Computed values

Compound; Symmetry; System; Functional; Remark; Result
TMS-functionalized α-cristobalite SiO2(101) with 2.4 O-TMS and 2.4 OH per nm²; -; "surface Si atom (bonded to O and 2 C, and to Si of the adsorbate; 1.4 Å below the adsorbate-free surface's top heavy atom) beside reacted SiH2 (turned into CH5Si (with CH3 from the slab, on Si)), coverage 0.61 per nm²"; HSE06 ΔSCF on r2SCAN+rVV10 geometries; "its lab check passed, but had no case like this; one of several forms of this termination; other products may be lower"; "core-level Si 2p3/2 binding energy (from the vacuum level of the adsorbate-free surface, calibrated to one measured line) 105.51 eV; core-level Si 2p3/2 binding-energy shift (relative to the substrate's own line) -2.36 eV"
otherwise clean GaP(001)(2×4) terminated by heterodimers; -; "reaction AsH2C(CH3)3(g) + Cl* → AsHC(CH3)3* + HCl(g) (exchange with a surface group; the molecule's H atom bonds to the surface group's Cl atom, and the rest of the molecule stays on the surface) at a surface Ga atom, a neighbouring P bears H, 2.36 nm² cell"; r2SCAN+rVV10; -; "zero-point correction to the activation barrier (from the adsorbed state) -0.10 eV; zero-point correction to the transition-state energy (relative to the separated reactants) -0.09 eV; zero-point correction to the adsorption energy before reaction 0.01 eV; zero-point correction to the reaction energy (from the separated reactants to the separated products) -0.06 eV"
rhombohedral HfO2 (111) slab model (space group R3, No. 146, 5 cation layers, no substrate); -; indexed on a 5.1 × 5.1 × 5.1 Å cell, with 1 HF taken up on each face per 44 Å² cell, faces named by its polarization as cut; r2SCAN on r2SCAN+rVV10 geometries; "not checked against measurements; the film left that phase as it relaxed, and what it became depends on the search; rough, as the bare film leaves this phase"; energy change from the bare film (per HF taken up, negative if favorable) -2.182 eV
outward F diffusion step at the CoSi2(110) surface terminated by Co and Si; -; 1.2 F atoms/nm², from its most stable site up to 2.15 Å deep to that on the surface; rev-vdW-DF2; not checked against measurements; "overall barrier (without zero-point energy) 0.24 eV; zero-point correction to the barrier -0.02 eV; rate prefactor (300 °C) 5e+12 s⁻¹"
the reaction MoF6* + Al* → MoF5* + AlF* on Mo(110) precovered with 14.3 Al per nm²; -; 1.12 nm² cell; harmonic transition-state theory on rev-vdW-DF2; "this method missed its lab check on clean surfaces' barriers; an adsorbed state may be short-lived; the path may rise further; only an estimate, as no saddle converged; may be too fast, as any rise to the separated fragments isn't counted"; "log10 of the forward rate constant in s⁻¹ (200 °C, per site at unit coverages) 8.3; log10 of the forward rate constant in s⁻¹ (300 °C, per site at unit coverages) 8.9; log10 of the forward rate constant in s⁻¹ (400 °C, per site at unit coverages) 9.4"
Ge_Rh at the Σ5 (310)[001] STGB of CsCl-type RhAl; -; one solute atom per 0.84 nm²; DFT (r2SCAN); not checked against measurements; segregation energy from a substitutional site in bulk RhAl (negative if bound) (most stable site) -2.24 eV
polar Pca2_1 HfO2(111) slab between the (0001) faces of two ruthenium electrodes shorted together; -; 8 cation planes thick, hcp Ru strained to fit the film, abrupt single-domain model, polarization counted from cubic fluorite, planes counted from the interface that the polarization points away from; r2SCAN+rVV10; not checked against measurements; "out-of-plane polar cation-anion offset in cation plane 1 0.15 Å; out-of-plane polar cation-anion offset in cation plane 2 0.18 Å; out-of-plane polar cation-anion offset in cation plane 3 0.18 Å; out-of-plane polar cation-anion offset in cation plane 4 0.17 Å; out-of-plane polar cation-anion offset in cation plane 5 0.18 Å; out-of-plane polar cation-anion offset in cation plane 6 0.18 Å"
cyclo[CH2CH2CH2CH2CH]* → cyclo[CH2CH2CH2CHCH]* + H* on the Al-terminated (100) surface of NiAl; -; -; rev-vdW-DF2; not checked against measurements; reaction energy (each species adsorbed separately) -0.48 eV
CF3CHO adsorbed on Ir(100); -; -; detailed balance with unit sticking on rev-vdW-DF2; this method missed its lab check on binding energies; "log10 of the desorption rate constant in s⁻¹ (200 °C) 3.3; log10 of the desorption rate constant in s⁻¹ (300 °C) 5.9; log10 of the desorption rate constant in s⁻¹ (400 °C) 7.7"
third intermediate in the aqueous oxidation of the Ge-Si bond of GeH3-SiH3 (a cluster model of SiGe) by H2O2 with F⁻; -; "3 further explicit waters, etchant at 1 mol/L, its parts already together, multistep oxidation; at this point: with the bond broken and nothing in its place"; B3LYP-D4/C-PCM; -; Ge-Si distance (bond to the leaving group) 6.055 Å
vacancy-compensated Al-doped ZnO in the layered hexagonal phase, kept flat, with 8.33% Al and 4.17% vacancies per cation site; -; stress-free, one quasi-random Zn42Al4O48 cell; DFT (LDA); not checked against measurements; energy relative to the wurtzite phase 90.5 meV per formula unit
bare β-Si3N4(0001); -; "C atom (bonded to 3 H and C; C-C 1.53 Å) of intact adsorbed GaEt3, coverage 0.67 per nm²"; PBEsol ΔSCF on r2SCAN+rVV10 geometries; "not checked against measurements; the surface is metastable, as it has a lower form; partly dissociated, with a bond stretched by over 18%; at best metastable, as a reacted form is lower"; core-level C 1s binding-energy shift (relative to C bonded to 3 H and C in gaseous GaEt3) 0.34 eV
the gas-phase ligand exchange Rh(hfac)(CO)2 + SiH3N(CH3)2 → Rh(N(CH3)2)(CO)2 + SiH3OC(CF3)(CHC(CF3)(O)); -; hfac: hexafluoroacetylacetonate; ωB97M-V//ωB97X-D3(BJ); not checked against measurements; "reaction enthalpy at 298 K 153.6 kJ/mol; Gibbs energy of reaction at 100 °C and 1 bar 144.2 kJ/mol; Gibbs energy of reaction at 200 °C and 1 bar 142.0 kJ/mol; Gibbs energy of reaction at 300 °C and 1 bar 139.8 kJ/mol; Gibbs energy of reaction at 400 °C and 1 bar 137.7 kJ/mol"
amorphous In-Ga-Zn oxide (In:Ga:Zn = 2:3:1); -; "O atom (bonded to 1 In, 1 Ga and 1 Zn; 3.14 Å from the defect) at an O vacancy with one H 2.6 Å away (charge -1; as H on metal; the missing O was bonded to 3 In; the metals nearest to the vacant site are In at 1.5 Å, In at 2.0 Å, In at 2.3 Å, Ga at 3.1 Å and Zn at 3.2 Å)"; HSE06 on r2SCAN geometries; "such values missed their lab check; a learned potential made the glass; metals trap two of the electrons, and in HSE06 such forms are almost never as stable as charge +1"; quadrupole coupling C_Q of ¹⁷O 3.44 MHz
cubic CTa; Fm-3m, no. 225; freestanding [110]-oriented nanowire, 1.04 nm in diameter,, 24 atoms per repeat, as Ta12C12; DFT (r2SCAN); not checked against measurements; "excess energy over the bulk crystal (0 K) 0.893 eV/atom; excess energy per nominal surface area (0 K) 3.33 J/m²"
tetragonal Al3Ru2; I4/mmm, no. 139; Os2Al3-type structure, in shear on (001) along [010], other stresses relaxed; DFT (r2SCAN); -; "distance between the Ru-Al neighbours that the load stretches most (at 17.5% shear strain) 2.949 Å; distance between the Ru-Al neighbours that the load stretches most (at 21% shear strain) 3.043 Å; distance between the Ru-Al neighbours that the load stretches most (at 22.9% shear strain) 3.100 Å; distance between the Ru-Al neighbours that the load stretches most (at 24.5% shear strain) 3.147 Å; distance between the Ru-Al neighbours that the load stretches most (at 26.2% shear strain) 3.207 Å; distance between the Ru-Al neighbours that the load stretches most (at 28% shear strain) 3.278 Å"
rutile O2Sn; P42/mnm, no. 136; Ir substituting for Sn, in its lowest form at each charge; DD-r2SCAN; "the supercell may bias an open shell's anisotropy; not checked against measurements"; "slope of the formation energy with tensile biaxial strain in the (001) plane (charge +2, Fermi level at the valence band top) 140 meV/%; slope of the formation energy with tensile strain under uniaxial stress along [100] (charge +2, Fermi level at the valence band top) 28 meV/%"
perovskite SrZrO3 with 1 In substituting for Zr and 1 H interstitial per 8 formula units; -; lowest arrangement found, stress-free, space group P1, pseudocubic axes a ≤ b ≤ c; DFT-PBEsol; "the same calculation in r2SCAN+rVV10 missed its lab check; the cell is polar, so this may be a frozen ferroelectric's response"; "soft-mode frequency along a 208 cm-1; soft-mode frequency along b 208 cm-1; soft-mode frequency along c 112 cm-1; soft-mode share of the ionic permittivity along a 0.12; soft-mode share of the ionic permittivity along b 0.18; soft-mode share of the ionic permittivity along c 0.19"
CdTe; F-43m; in tension along [211], other stresses relaxed; DFT (r2SCAN); -; "shortest Cd-Te distance (among the unstrained crystal's neighbours, at the highest stress) 2.82 Å; longest Cd-Te distance (among the unstrained crystal's neighbours, at the highest stress) 3.16 Å"
amorphous ternary oxide containing gallium and zinc in a mole ratio of 1 to 2; -; "O atom (of a hydroxyl; neighbours Ga at 1.89 Å (which has 4 O), Zn at 2.03 Å (4 O); H at 0.999 Å; 1.0 Å from the defect) at interstitial H (charge +1; as a hydroxyl; nearest metals Ga at 2.4 Å, Zn at 2.4 Å, Zn at 2.5 Å, Zn at 2.9 Å and Zn at 3.0 Å)"; DFT (r2SCAN); "not checked against measurements; a learned potential made the glass; includes a lasting rearrangement of the glass; without the cell's charged background, about 0.2 eV higher per unit of positive charge; with the core hole its sign may differ"; "initial-state O 1s binding-energy shift (relative to its element's mean in the defect-free film) 0.63 eV; initial-state O 1s binding-energy shift (relative to the same atom without the defect) 0.47 eV"
bare W(110) slab; -; In atom (bonded to 4 W of the surface) of reacted InCl3 (split into In (on W) and 3 × Cl (on W)), coverage 0.88 per nm²; r2SCAN+rVV10; other products may be lower; "shortest bond length In-W (to the surface) 2.80 Å; longest bond length In-W (to the surface) 3.21 Å; height above the adsorbate-free surface's top heavy atom 2.3 Å"
the reaction CH3N(CH2)CH2CH2N(CH3)CH3* → CH3N(CH)CH2CH2N(CH3)CH3* + H* on Al-terminated Ni2Al3(10-11); -; -; RPBE//rev-vdW-DF2; not checked against measurements; reaction energy (each species adsorbed separately) 0.14 eV
a-HfO2-coated a-InGa3Zn2O8; -; "In atom (bonded to 6 O at 2.01 to 2.42 Å; 2.7 Å from the defect's centre; 2.6 Å into the amorphous InGa3Zn2O8 from the interface) at an O vacancy with added N (charge +5; 0.3 Å into the amorphous InGa3Zn2O8 from the interface) in a stack"; hybrid DFT (HSE06); "one small model of the interface; includes a wider rearrangement of the stack; atoms move off their sites"; intrinsic-atomic-orbital (IAO) charge of In (ground state) 1.20 e
polar orthorhombic Hf0.5Zr0.5O2 (space group 29) with cation-site Ga at 12.5% and compensating O vacancies on 3.12% of the O sublattice; -; clamped to the polar phase's (111) plane at -2% biaxial strain, in its own lowest orientation, one quasi-random Hf14Zr14Ga4O62 cell; r2SCAN+rVV10; the best-oriented polar phase is strongly distorted; "mean Bader charge of Ga 2.01 e; mean Bader charge of Hf 2.72 e; mean Bader charge of Zr 2.68 e; mean Bader charge of O -1.35 e"
amorphous ternary oxide containing gallium and zinc in a mole ratio of 1 to 1; -; O atom (neighbours Ga at 1.83 Å (which has 4 O), Zn at 1.94 Å (4 O), Zn at 1.99 Å (4 O)), defect-free, quenched sample 7, 1 eV broadening, energy scale calibrated to ZnO's measured peak; r2SCAN with a full core hole; "not checked against measurements; a learned potential made the glass"; "peak cross-section of the O K-edge absorption (1st of 2 peaks) 1.20 Mb; peak cross-section of the O K-edge absorption (2nd of 2 peaks) 0.49 Mb"
sapphire (Al2O3); -; P substituting for Al, charge -1, C3 symmetry, atom: the defect's P, with 3 O as neighbours; RPBE at r2SCAN's lattice; -; single-atom (Einstein) wavenumber (stiffest axis, with all other atoms held) 336 cm-1
Fe/Ru(0001) (single adatom, B step, triangular microfacet); -; -; transition-state theory on PBEsol; the same calculation in r2SCAN+rVV10 missed its lab check on barriers; "rate per path of hopping on the terrace (25 °C) 2.2e+07 s⁻¹; rate per path of hopping on the terrace (100 °C) 2.4e+08 s⁻¹; rate per path of hopping on the terrace (250 °C) 3.6e+09 s⁻¹; rate per path of hopping on the terrace (400 °C) 1.6e+10 s⁻¹"
InGaZnO4 in a low-density amorphous state at 5.24 g/cm³; -; "Ga atom (bonded to 4 O; 2.78 Å from the defect) at an O vacancy with one H 2.5 Å away (charge -1; as H on metal; the missing O was bonded to 2 In and 2 Zn; the metals nearest to the vacant site are In at 1.7 Å, Zn at 1.8 Å, In at 2.1 Å, Zn at 2.3 Å and Ga at 3.4 Å)"; DFT (r2SCAN); "not checked against measurements; a learned potential made the glass; it may ionize in a larger cell; metals trap two of the electrons, and in HSE06 such forms are almost never as stable as charge +1; without the cell's charged background, about 0.2 eV higher per unit of positive charge; with the core hole its sign may differ"; "initial-state Ga 1s binding-energy shift (relative to its element's mean in the defect-free film) 0.02 eV; initial-state Ga 1s binding-energy shift (relative to the same atom without the defect) 0.11 eV"
cubic NZr; Fm-3m, no. 225; Sb substituting for N; DFT (r2SCAN); not checked against measurements; solution energy (against bulk Sb and N2) 9.55 eV
InSb (F-43m) with Te on 6.25% of the Sb sites (9.0×10²⁰ cm⁻³); -; periodic array of neutral dopants, at the undoped r2SCAN+rVV10 lattice, no spin-orbit coupling; TASK on r2SCAN geometries; not checked against measurements; number of free electrons per dopant 1
a single Hf adatom at a B step (with a triangular microfacet) of Cu(111); -; -; transition-state theory on RPBE with r2SCAN+rVV10's prefactor; "the same calculation in r2SCAN+rVV10 missed its lab check on barriers; the adatom is metastable, as it's lower once it enters or rearranges the surface"; "rate per path of hopping along the step's foot (25 °C) 7.1e+08 s⁻¹; rate per path of hopping along the step's foot (100 °C) 3.3e+09 s⁻¹; rate per path of hopping along the step's foot (250 °C) 1.9e+10 s⁻¹; rate per path of hopping along the step's foot (400 °C) 5.1e+10 s⁻¹"
Al(CH3CH(CH2)CH3)2Cl adsorbed on Al/Cu-terminated η2-CuAl(001) (axes b < c < a); -; -; detailed balance with unit sticking on rev-vdW-DF2; this method missed its lab check on binding energies; "log10 of the desorption rate constant in s⁻¹ (200 °C) -1.9; log10 of the desorption rate constant in s⁻¹ (300 °C) 1.7; log10 of the desorption rate constant in s⁻¹ (400 °C) 4.2"